Computed values

## A-type La2O3, strontium–vacancy defect pair (Sr_{La}–V_{O}), charge 0, spin 1/2, on the O site with 6 La at a mean 2.73 Å, about Cs symmetry, nucleus: La with 7 O at 2.35 to 2.73 Å, 3.82 Å from the atom with the most spin, mean of 2 alike
HSE06 results
remark: the isotropic part lacks core polarization
smallest-magnitude principal value of the ¹³⁹La hyperfine tensor: 10.8 MHz
middle eigenvalue of the ¹³⁹La hyperfine interaction tensor (ordered by absolute value): 10.9 MHz
largest-magnitude principal value of the ¹³⁹La hyperfine tensor: 11.4 MHz